Simulation summary

orthorhombic W<sub>3</sub>Rh<sub>5</sub> (Amm2, no. 38), 3 GPa
functional: v2-sregTM
density of states within about 0.2 eV of the Fermi level: 0.790 states/eV per atom

CoAuAgIn2 (P3m1)
functional: DFT (PBEsol)
density of states within about 0.2 eV of the Fermi level: 0.754 states/eV per atom
spin polarisation near the Fermi level: -42.04 %
shear modulus (Hill average): 31.23 GPa
Young's modulus (Hill average): 85.14 GPa
elastic constant C11: 149.6 GPa
elastic constant C12: 100.7 GPa

hexagonal ScHfN<sub>2</sub> (P6<sub>3</sub>/mmc, no. 194)
functional: DFT (PBEsol)
density of states within about 0.2 eV of the Fermi level: 0.274 states/eV per atom
shear modulus (Hill average): 159.1 GPa
Young's modulus (Hill average): 389.7 GPa
elastic constant C11: 473.6 GPa
elastic constant C12: 121.0 GPa
elastic constant C13: 111.9 GPa

trigonal RuCu<sub>2</sub>Al<sub>3</sub> (P-3m1, no. 164)
functional: HSE03+SOC
density of states within about 0.2 eV of the Fermi level: 0.269 states/eV per atom

cubic ZrZnGa (F-43m, no. 216)
functional: vdW-DF-cx
density of states within about 0.2 eV of the Fermi level: 0.531 states/eV per atom
mean Fermi velocity: 4.841 10⁵ m/s

gray tin (Sn), (001) plane strained biaxially by -2.4%
functional: DFT-LDA
density of states within about 0.2 eV of the Fermi level: 0.062 states/eV per atom
energy relative to the unstrained cell: 8.153 meV/atom
mean in-plane stress, positive in tension: -1.667 GPa

orthorhombic Ba<sub>2</sub>Au<sub>3</sub>Ga (Pmm2, no. 25)
functional: DFT-LDA
density of states within about 0.2 eV of the Fermi level: 0.533 states/eV per atom

hexagonal FeGa (P6/mmm, no. 191)
functional: hybrid DFT (HSE06)
density of states within about 0.2 eV of the Fermi level: 0.317 states/eV per atom
spin polarisation near the Fermi level: -30.80 %
largest spin moment on one atom: 2.757 μB

cubic TiAg<sub>3</sub>S<sub>4</sub> (P-43m, no. 215), with the lattice vectors of TiAg<sub>3</sub>Se<sub>4</sub>
functional: SCAN
density of states within about 0.2 eV of the Fermi level: 0.609 states/eV per atom

trigonal Ga<sub>2</sub>C (P-3m1, no. 164), with the lattice vectors of Al<sub>2</sub>C
functional: DFT-LDA
density of states within about 0.2 eV of the Fermi level: 0.250 states/eV per atom
mean Fermi velocity: 7.080 10⁵ m/s

hexagonal PtPd<sub>3</sub> (P-6m2, no. 187)
functional: WC
density of states within about 0.2 eV of the Fermi level: 2.055 states/eV per atom
mean Fermi velocity: 2.531 10⁵ m/s
energy relative to the Pm-3m structure: 25.55 meV/atom

HfZrZnIn (I4/mmm)
functional: r2SCAN+D3(BJ)-ATM
density of states within about 0.2 eV of the Fermi level: 0.780 states/eV per atom

tetragonal Hf<sub>4</sub>AgZn (P4/mmm, no. 123)
functional: DFT-LDA
density of states within about 0.2 eV of the Fermi level: 0.686 states/eV per atom

orthorhombic ordered Hf<sub>0.5</sub>Zr<sub>0.5</sub>Pd (Pmmm, no. 47)
functional: DFT (PBEsol)
density of states within about 0.2 eV of the Fermi level: 0.875 states/eV per atom
mean Fermi velocity: 4.248 10⁵ m/s
resistivity times mean free path, ρλ (mean over directions): 8.325 10⁻¹⁶ Ω m²

monoclinic Cu<sub>5</sub>Sn (C2/m, no. 12)
functional: DFT (PBEsol)
density of states within about 0.2 eV of the Fermi level: 0.270 states/eV per atom

alpha′-Ag<sub>3</sub>In, -1% uniaxial deformation along [111]
functional: DFT (r2SCAN)
density of states within about 0.2 eV of the Fermi level: 0.289 states/eV per atom
mean Fermi velocity: 12.68 10⁵ m/s